DFT results

## Ba5V5O14 (P-3m1)
r2SCAN with the gap of HSE06, with independent particles results
film's extinction coefficient k at 365 nm: 0.06
film's refractive index n at 365 nm: 1.95

## orthorhombic ScFeB4 (No. 55)
r2SCAN, with independent particles results
film's extinction coefficient k at 365 nm: 2.33
film's refractive index n at 365 nm: 2.95